Computed values

compound; system; functional; remark; lower limit of log10 of the uptake rate on NH-covered TiN over that on HfO2 (250 °C); upper limit of log10 of the uptake rate on NH-covered TiN over that on HfO2 (250 °C)
TiN(111), with a full layer of NH in the places of the next N versus amorphous HfO2 with 6.7 OH per nm²; "initial uptake of MoO2Cl2 after the inhibitor butanethiol (100 Pa; a full layer wherever it stays), gas-phase precursor at a pressure of 10 Pa"; transition-state theory on optB88-vdW//r²SCAN+rVV10 (no better than guessing on published processes); "r2SCAN+rVV10 missed its lab check on sticking probabilities; first steps on ideal surfaces, not a film's selectivity; one patch of a glass that a learned potential made; the limits are for a further step that takes 1 s or no time; this approach missed its lab check on selectivity"; -6.2; 0.9